Calculated properties

HSE06-D3(BJ)//r2SCAN+rVV10 predicts that the reaction O-[C2H6ClSi]* + Hf(NMe2)4 → O-Hf(NMe2)3* + [C2H6ClSi]NMe2 (Hf(NMe2)4 = tetrakis(dimethylamido)hafnium) at a full inhibitor layer of dichlorodimethylsilane (bound by SiMe2Cl2 + H* → SiC2H6Cl* + HCl; 3.3 per nm²), less one molecule per cell, on amorphous HfO2 with 6.7 OH/nm² (1.19 nm² surface unit cell) (remark: not checked against measurements; an unconfirmed saddle; one patch of a glass that a learned potential made) has a transition-state energy relative to the separated reactants of 1.08 eV and an Ea from the adsorbed state of 1.95 eV.
transition-state theory on rev-vdW-DF2//r2SCAN+rVV10 predicts that the reaction AlMe2(OiPr) → C5H12AlO* + H* (by C-H scission; AlMe2(OiPr) = isopropoxodimethylaluminium) on disordered RuO2 layer on Ru(0001), with 3.8 OH per nm² (a model of ruthenium's native oxide) (1.57 nm² cell, gas at 10 Pa) (remark: this method missed its lab check on sticking probabilities; a lower, reacted state exists; its electronic state is in doubt; one patch of a glass that a learned potential made; other bonds change too; the adsorbed molecule has a nearly broken bond; the reference surface relaxed to a lower form; with estimated vibrations) has a log10 of the first-order rate constant for reaction of the adsorbed species, in s⁻¹, at 250 °C of -6.4.
rev-vdW-DF2//r2SCAN+rVV10 gives the reaction SiC3H9* + Cl* → SiC2H6Cl* + CH3* at a full inhibitor layer of chlorotrimethylsilane (bound by SiMe3Cl → SiC3H9* + Cl*; 2.2 per nm²) on clean TiN(100) surface (1.78 nm² surface unit cell) (remark: r2SCAN+rVV10 missed its lab check on layers' densities and losses) an activation energy Ea of 0.98 eV.
transition-state theory on r2SCAN+rVV10 predicts that the reaction Hf(NEtMe)4 → Hf(NEtMe)3* + NEtMe* (Hf(NEtMe)4 = tetrakis(ethylmethylamido)hafnium) at a full inhibitor layer of butanethiol (bound by BuSH → C4H9S* + ½ H2; 6.1 per nm²), less one molecule per cell, on bare tungsten(110) (surface cell area 1.48 nm², p = 10 Pa) (remark: not checked against measurements; from a constrained structure, not a true saddle; the final products' energy is unknown; the reference layer relaxed to a lower form; with estimated vibrations) has a log10 of the site-normalised net rate (s⁻¹) at 150 °C, parallel reactions not considered of -84.1, a log10 of the site-normalised net rate (s⁻¹) at 250 °C, parallel reactions not considered of -69.4 and a log10 of the site-normalised net rate (s⁻¹) at 350 °C, parallel reactions not considered of -59.3.
transition-state theory on r2SCAN+rVV10 predicts that the reaction Cl* + MoOCl4 → MoOCl5* (bound by one of its O in the place of that Cl) on Si(100)-(2×1), with one Cl on each dimer atom (1.18 nm² cell, gas at 10 Pa) (remark: this method missed its lab check on sticking probabilities; with estimated vibrations) has a log10 A (s⁻¹), reaction from the adsorbed state, 250 °C of 11.7 and a log10 of the first-order rate constant for reaction of the adsorbed species, in s⁻¹, at 250 °C of 1.7.
transition-state theory on r2SCAN+rVV10 gives the reaction N-H* + Cu(hfac)2 → N-Cu(hfac)* + Hhfac (Cu(hfac)2 = bis(hexafluoroacetylacetonato)copper) on amorphous Si3N4 with 4.3 NH2 and 4.3 NH per nm² (2.33 nm² cell, gas at 10 Pa) (remark: this method missed its lab check on sticking probabilities; a lower, reacted state exists; an unconfirmed saddle; its edge-sharing tetrahedra may be unusually reactive; one patch of a glass that a learned potential made; the saddle may be that of another motion; the slab has a lower form; with estimated vibrations) a log10 of the site-normalised net rate (s⁻¹) at 150 °C, parallel reactions not considered of -5.3, a log10 of the site-normalised net rate (s⁻¹) at 250 °C, parallel reactions not considered of -1.4, a log10 of the site-normalised net rate (s⁻¹) at 350 °C, parallel reactions not considered of -0.9 and a log10 of the site-normalised net rate (s⁻¹) at 450 °C, parallel reactions not considered of -1.1.
rev-vdW-DF2//r2SCAN+rVV10 gives the reaction O-H* + RuCp2 → O-Ru(C5H5)* + CpH (RuCp2 = bis(cyclopentadienyl)ruthenium) on dried amorphous SiO2 surface exposing strained Si sites (free OH density 1.4 nm⁻²) (1.45 nm² surface unit cell) (remark: r2SCAN+rVV10 missed its lab check on barriers; one patch of a glass that a learned potential made; the slab has a lower form) an Ea from the adsorbed state of 1.87 eV and a transition-state energy relative to the separated reactants of 1.14 eV.
transition-state theory on r2SCAN+rVV10 predicts that the reaction C4H3S* + H2 → thiophene + H* at a full inhibitor layer of thiophene (bound by thiophene → C4H3S* + ½ H2; 4.7 per nm²) on bare Cu(111) (1.48 nm² cell, gas at 10 Pa) (remark: this method missed its lab check on layers' densities and losses) has an activation energy for reaction out of the adsorbed state from the Arrhenius equation at 250 °C of 0.94 eV, a log10 A (s⁻¹), reaction from the adsorbed state, 250 °C of 9.8, a log10 of the first-order rate constant for reaction of the adsorbed species, in s⁻¹, at 250 °C of 0.8, a log10 kr (reverse reaction, kr in s⁻¹) at 250 °C of -2.6, an Ea for desorption of the gaseous product (Arrhenius, 250 °C) of 0.61 eV and a log10 of the pre-exponential factor for product desorption in s⁻¹ at 250 °C of 15.7.
transition-state theory on optB88-vdW//r2SCAN+rVV10 predicts that the reaction [O]* + Mo(CO)6 → [O]Mo(CO)5* + CO at a full inhibitor layer of acetic acid (bound by AcOH → C2H3O* + O* + ½ H2; 3.9 per nm²) on bare molybdenum(110) (surface cell area 1.54 nm², p = 10 Pa) (remark: not checked against measurements; from a constrained structure, not a true saddle; the top may be a constrained point on the way into the layer; with estimated vibrations) has a log10 of the site-normalised net rate (s⁻¹) at 150 °C, parallel reactions not considered of -8.5, a log10 of the site-normalised net rate (s⁻¹) at 250 °C, parallel reactions not considered of -7.6 and a log10 of the site-normalised net rate (s⁻¹) at 350 °C, parallel reactions not considered of -6.9.
r2SCAN+rVV10 predicts that MoCl5 adsorbed on a full inhibitor layer of (dimethylamino)trimethylsilane (bound by SiMe3(NMe2) + H* → SiC3H9* + C2H7N; 2.3 per nm²) on rutile SnO2(110) bearing 4.7 on-top (terminal) OH and 4.7 bridging OH per square nanometre (1.29 nm² surface unit cell) (remark: not checked against measurements; sensitive to the slab's thickness) has an E_ads of the molecule (negative = bound) of -0.40 eV.
transition-state theory on r2SCAN+rVV10 predicts that Mo(CO)6 adsorbed on bare NiSi(010), in the setting Pnma, whose b is the shortest axis (1.13 nm² cell, gas at 10 Pa) (remark: not checked against measurements; the slab has a lower form) has a log10(equilibrium coverage) of the molecularly adsorbed species at 250 °C, as a fraction of sites and with reactions neglected of -1.4.
optB88-vdW//r2SCAN+rVV10 gives the reaction RuEt(CO)2* + H2 → RuH(CO)2* + C2H6 on wurtzite CoO(0001) with 5.7 bridging OH per nm² (a model of cobalt's native oxide), carrying the product of O-H* + RuCpEt(CO)2 → O-RuEt(CO)2* + CpH (1.40 nm² surface unit cell) (remark: not checked against measurements; a higher saddle may lie on the way; this method nearly closes the oxide's gap) an Ea from the adsorbed state of 1.00 eV and a transition-state energy relative to the separated reactants of 0.91 eV.